{"formula": "Mg2ZrIr3", "sg": "Cmmm", "xc": "PET-OMAD-S (machine-learned potential)", "bulk modulus [GPa]": 170}
{"formula": "rubidium lithium bromide (RbLiBr2)", "sg": "P4/nmm, tetragonal", "case": "(001) face, d_slab = 9.6 Å", "xc": "HSE06", "computed smallest direct gap [eV]": 5.411}
{"formula": "TaMoN", "sg": "P4/nmm", "case": "Li substituting for Mo, 25% Li", "xc": "PBEsol", "density of states within about 0.4 eV of the Fermi level [states/eV per atom]": 0.418}
{"formula": "rubidium potassium selenide (RbKSe5)", "sg": "Cm, monoclinic", "case": "(010) face, d_slab = 21.0 Å", "xc": "HSE06", "remark": "doubtful: the cells may differ in a second way, such as a distortion that only some of them made, so their differences needn't come from the stated change", "ionization potential [eV]": 4.8}
{"formula": "calcium nickel oxide (Ca3Ni2O6)", "sg": "I4/mmm, tetragonal", "xc": "r2SCAN", "lattice constant a [Å]": 3.685, "lattice constant c [Å]": 18.99, "density [g/cm³]": 4.298, "mean distance to the nearest neighbour [Å]": 1.997, "mean distance from Ca to its nearest neighbour [Å]": 2.320}
{"formula": "HfTiCu", "sg": "I4mm", "case": "(110) surface, 4.3 Å film", "xc": "r2SCAN", "density of states within about 0.2 eV of the Fermi level [states/eV per atom]": 1.536}
{"formula": "NbCo", "sg": "P63/mmc", "case": "(10-10) surface, 4.3 Å film", "xc": "PBEsol+SOC", "density of states within about 0.2 eV of the Fermi level [states/eV per atom]": 1.474, "largest spin moment on one atom [μB]": 0.786, "largest orbital moment on one atom, in size [μB]": 0.045}
{"formula": "iron rhodium antimonide (Fe3RhSb8)", "sg": "P2/m, monoclinic", "xc": "PBEsol+DMFT", "largest lasting moment of a d shell in the paramagnet [μB]": 0.607, "largest instantaneous moment of a d shell [μB]": 1.740}